Computed values

A nanosheet of tetragonal Ca3Cu2O4Br2 (space group I4/mmm, tetragonal) (layer number N = 1) was studied in r2SCAN+D3(BJ)-ATM, where its cleavage energy equals 0.26 J m-2. Within GGA-PBEsol, rhombohedral CaAg2Ga intermetallic (space group R-3m, rhombohedral) (remark: without LO-TO splitting) is found to have a highest phonon wavenumber at q = 0 (without LO–TO splitting) of 204 cm⁻¹. Within r2SCAN meta-GGA, the (100) tetragonal dicobalt boride surface (space group I4/mcm, tetragonal) (film 4.9 angstroms in thickness) (remark: doubtful) is found to have an E_vac − EF of 3.98 eV. Within r2SCAN meta-GGA, monoclinic Ti2NbMoFe2 intermetallic (space group C2/m, monoclinic) is found to have a volume of 14.8 A^3/atom. Within GGA-PBEsol, a substitutional As impurity at the P site (As(P)) in tetragonal titanium nickel phosphide (TiNi4P2) (space group P42/mnm, tetragonal) (1 out of 8) is found to have a near-Fermi-level density of states (DOS, window half-width ≈ 0.4 eV) of 0.759 states/eV per atom. A neutral O vacancy (site 3 of 8) in Na2Te3Mo3O16 (space group C2) (24-atom cell) was studied in PBEsol+DMFT, where its highest long-lived on-site d-electron moment in the paramagnetic (PM) phase equals 0.896 μ_B and its largest instantaneous d-shell magnetic moment equals 1.657 μ_B. The (001) surface of KInGe2O6 (space group C2/c) (8.2 Å film) was studied in r2SCAN meta-GGA, where its VBM depth below vacuum equals 5.90 eV. rhombohedral titanium niobium carbide (TiNbC) (space group R3m, rhombohedral) was studied in r2SCAN meta-GGA, where its a-axis lattice constant equals 6.136 Å and its lattice parameter c equals 15.06 Å.